DFT results

## isolated slab with 7 metal-atom layers built from bulk ferroelectric Pca21 HfO2 in the (100) orientation, uncapped clean surfaces, c-axis polar
HSE06 on r2SCAN+rVV10 geometries results
remark: not checked against measurements; the k-mesh can miss a band edge
electron affinity (EA) based on the bulk conduction band edge, averaged over the top and bottom surfaces: 2.66 eV

## isolated slab with 8 metal-atom layers built from bulk ferroelectric Pca21 Hf0.5Zr0.5O2 in the (011) orientation, polar axis c, Hf and Zr in alternate planes, at +1.5% biaxial strain, with 1 × (OH⁻ added on the positive face and H⁺ added on the negative face) per 39 Å² cell
r2SCAN+rVV10 results
remark: not checked against measurements; sensitive to the arrangement of H; the k-mesh can miss a band edge
electron affinity E_vac − EC (bulk EC, surface with positive bound polarization charge): 2.84 eV
electron affinity from the bulk CBM at the negative polar surface: 1.39 eV

## free-standing (110)-cut membrane of rutile-structured TiO2 (P42/mnm) comprising 6 cationic layers, 2×1 in-plane supercell, unpassivated
one-shot HSE06 on r2SCAN+rVV10 orbitals and geometries results
remark: not checked against measurements; one-shot gaps come out too wide in this compound; the k-mesh can miss a band edge
mean electron affinity of the two faces: 4.35 eV
calculated Eg (counting any surface states): 4.0 eV

## substrate-free ZrO2 film 8 cation layers thick, cut parallel to the (100) plane of the antipolar Pbca crystal, Miller indices referred to a 10.1 × 5.3 × 5.1 Å cell, clean surface
r2SCAN+rVV10 results
remark: not checked against measurements; the k-mesh can miss a band edge
electron affinity (EA) based on the bulk conduction band edge, averaged over the top and bottom surfaces: 3.39 eV